With rev-vdW-DF2, we obtain for acetylacetonate transfer from adsorbed Zn(acac) to the Ru(0001) surface to leave a bare Zn adatom (acac: acetylacetonate) (remark: the saddle has no imaginary mode on a rigid slab) a Zn-O distance in the transition state (breaking bond) of 2.32 Å, a net Bader charge on the adsorbate in the transition state of -0.74 e and a zero-point correction to the forward barrier of 0.03 eV.